{"formula": "ZnO(10-10) with a MgPdF6(01-12) overlayer", "xc": "r2SCAN+rVV10 with HSE06 band edges", "valence band offset of the film with respect to the substrate [eV]": -2.75, "conduction band offset of the film with respect to the substrate [eV]": -1.03}
{"formula": "P-3m1 MgCl2(0001) on Fddd Sc2S3(001)", "xc": "r2SCAN+rVV10", "ideal work of separation [J m⁻²]": 0.210, "minimum interfacial distance [Å]": 3.13, "interface dipole barrier [eV]": -0.533}
{"formula": "PdCoO2(0001)/cubic ZnS(111)B interface, lattice match 2", "xc": "r2SCAN+rVV10", "minimum interfacial distance [Å]": 2.32, "interface dipole barrier [eV]": -1.46}
{"formula": "TiSb2(110) on BeTe(110)", "xc": "r2SCAN+rVV10 with HSE06 band edges", "remark": "this method failed a lab check: a barrier's change between two metals on one substrate", "barrier height Φ_Bn [eV]": 1.38, "barrier height Φ_Bp [eV]": 1.01}
{"formula": "Hf3InO", "sg": "Pm-3m", "xc": "r²SCAN", "D_calc [g/cm³]": 12.51, "formation energy ΔE_cp relative to the most competing phases [meV per atom]": 273, "E_coh [eV/atom]": 5.87, "density of states at the Fermi energy [per eV per atom]": 1.07}
{"formula": "MgH2(110) with a Ca3BN3(100) overlayer", "xc": "r2SCAN+rVV10 with HSE06 band edges", "valence band offset of the film with respect to the substrate [eV]": 4.03, "conduction band offset of the film with respect to the substrate [eV]": 0.446}
{"formula": "Mg4HgAl2Te4Se4", "sg": "I-4m2", "xc": "derived from HSE06 and from an estimate of the branch point (r2SCAN+rVV10)", "shifted branch-point energy relative to the conduction band minimum [eV]": -0.82}
{"formula": "Y5Si3 on Si(001)", "xc": "r²SCAN", "interfacial energy σ [J m⁻²]": 0.468}
{"formula": "TbHg(100) on BaO(100)", "xc": "r2SCAN+rVV10 with HSE06 band edges", "remark": "this method failed a lab check: a barrier's change between two metals on one substrate; 4f levels left out", "barrier height Φ_Bn [eV]": -0.0163, "barrier height Φ_Bp [eV]": 3.24}
{"formula": "P63/mmc Ti(0001) on P-43m Cu3NbS4(110)", "xc": "r2SCAN+rVV10", "minimum interfacial distance [Å]": 2.33}
{"formula": "BaTe(100)/TeO2(100) interface", "xc": "r2SCAN+rVV10", "ideal work of separation [J m⁻²]": 0.557, "minimum interfacial distance [Å]": 2.62, "interface dipole barrier [eV]": 0.219}
{"formula": "MgO2H2(0001)/hexagonal CuAlO2(10-10) interface", "xc": "r2SCAN+rVV10", "ideal work of separation [J m⁻²]": 0.305, "minimum interfacial distance [Å]": 1.98, "interface dipole barrier [eV]": -0.262}